Computed values

According to r2SCAN+rVV10, Y$_3$Ge$_4$(001) (Cmcm) on KF(100) (Fm$\bar{3}$m) (remark: this method failed a lab check: work of separation) has a work of separation W$_{sep}$ of 0.533 J/m2.

At the r2SCAN+rVV10 level, Sr(0001) (P6$_3$/mmc) on MoO$_2$(010) (P2$_1$/c), fit 3 shows a work of separation W$_{sep}$ of 2.40 J/m2, a shortest nearest-neighbour distance across the interface of 2.31 angstrom and a Φ(film) − Φ(substrate) of -3.26 eV.

According to r2SCAN+rVV10, P4/mmm BaNb7O9(001) on I4/mcm Ba3TiS5(001) (remark: this method failed a lab check: work of separation) has a work of separation W$_{sep}$ of 0.954 J/m2.

According to r2SCAN+rVV10, CaSO$_4$(010) (Cmcm) on CdS(11$\bar{2}$0) (P6$_3$mc) has a work of separation W$_{sep}$ of 0.547 J/m2, a shortest nearest-neighbour distance across the interface of 2.42 angstrom and a dipole potential step across the interface of -0.328 eV.